Simulation summary

orthorhombic holmium copper sulfide (HoCuS2) in #62, (001) surface plane, Cu-terminated, with half a plane of S and 2 Ho beneath, from the bulk band edges by r2SCAN meta-GGA (remark: 4f levels left out) → EA 3.62 eV